AlOCl (Pmmn); r²SCAN+rVV10 shifted to the HSE06 gap; RI at 589 nm (along a): 1.81; refractive index at 589 nm for light polarized along b: 1.69; RI at 589 nm (along c): 1.77
Ba-Sr-Ag compound Ba6Sr2Ag (P-6m2); r2SCAN; n(Ba 5p) per atom summed over filled states: 6.0; centre of gravity of the occupied Ba 5p states with respect to the Fermi energy: -14.64 eV; n(Ag 4d) per atom summed over filled states: 9.9; centre of gravity of the occupied Ag 4d states with respect to the Fermi energy: -4.96 eV
NaFeF6 (P42nm); r²SCAN+U; magnetization M: 0.38 μB per atom
KCeGeS4 (P21); r²SCAN+rVV10; net magnetization: 0.064 T
lanthanum platinum gallium silicide La2Pt6GaSi (Pmmn); r2SCAN; n(La 5d) per atom summed over filled states: 1.9; centre of gravity of the occupied La 5d states with respect to the Fermi energy: -3.37 eV; n(La 4f) per atom summed over filled states: 0.2; centre of gravity of the occupied La 4f states with respect to the Fermi energy: -2.68 eV; n(Pt 5d) per atom summed over filled states: 9.0; centre of gravity of the occupied Pt 5d states with respect to the Fermi energy: -3.63 eV
C9H13ClN2O5 (P-1); r²SCAN+rVV10; m_e* at 9° from a: 8.1 m₀; effective electron mass at 10° to the b* axis: 21 m₀
Rb4Sc3PaSe8 (R-3m); r²SCAN+rVV10; n(Se 4p) per atom summed over filled states: 4.9; centre of gravity of the occupied Se 4p states with respect to the Fermi energy: -3.88 eV
C2H6MnO6S (Fddd); r²SCAN+U+rVV10; elastic stiffness constant C44: 23.3 GPa; elastic stiffness constant C55: 16.5 GPa; elastic stiffness constant C66: 15.4 GPa
strontium chromium nitride SrCrN3 (Cmcm); r2SCAN; volume per atom: 13.9 A^3/atom
Mg-Ir-Al compound MgIrAl5 (P4/mmm); r2SCAN; interband imaginary permittivity ε″ at 3 eV: 12; interband imaginary permittivity ε″ at 5 eV: 7.8
Ba-Ru-Zn compound BaRuZn3 (Pm-3m); r2SCAN; L*: 66; a* value: -5; CIE 1976 b* coordinate: 17; CIELAB chroma C*: 18
hcp Pd (P63/mmc); r2SCAN; interband imaginary permittivity ε″ at 0.5 eV: 77; interband imaginary permittivity ε″ at 0.75 eV: 51; interband imaginary permittivity ε″ at 1 eV: 38; interband imaginary permittivity ε″ at 1.25 eV: 30; interband imaginary permittivity ε″ at 1.5 eV: 24; interband imaginary permittivity ε″ at 2 eV: 19
yttrium bismuth selenide Y3BiSe6 (Cmc21); r²SCAN+rVV10; energy above hull (E_hull): 71 meV atom⁻¹; E_coh per atom: 4.86 eV/atom; D_calc: 5.81 g/cm3; DFT+SOC formation energy: -1.658 eV/atom
sodium manganese fluoride Na6MnF8 (Fm-3m); r²SCAN+U; energy above hull (E_hull): 11 meV atom⁻¹; D_calc: 2.91 g/cm3
samarium nickel silicide SmNi2Si2 (I4/mmm); r2SCAN; Sm 5d contribution to N(E_F) in states per eV per Sm atom: 0.67; Ni 3d contribution to N(E_F) in states per eV per Ni atom: 0.73; Si 3p contribution to N(E_F) in states per eV per Si atom: 0.32
Y-Ir-Ag compound Y3IrAg2 (Cmmm); r2SCAN; elastic stiffness constant C44: 37.3 GPa; elastic stiffness constant C55: 35.4 GPa; elastic stiffness constant C66: 30.1 GPa